Q: What does revPBE give for a Mg2CdO3(100) slab (#12) (6.6 Å thick film)?
A: The ionization energy is 4.41 eV.

Q: What does revPBE give for an In3P2As(100) slab (#44) (4.2 Å thick film)?
A: The ionization energy is 5.15 eV.

Q: What does PBEsol+D3(BJ) give for a nanosheet of BiSbSe3?
A: The ionization energy is 5.68 eV.

Q: What does AM05 give for a tetragonal BaZn2As2(101) slab (7.8 Å thick film)?
A: The ionization energy is 4.29 eV.